First-principles data

Crystal & Symmetry & System & Functional & Result \\
\hline
La1 Ni2 Sc1 Si2 & P-3m1 & - & r²SCAN & G 68 GPa; Young's modulus of elasticity 170 GPa \\
N1 Ta3 Zn3 & Fd-3m & (110)-oriented surface & r²SCAN & vacuum work function 4.42 eV \\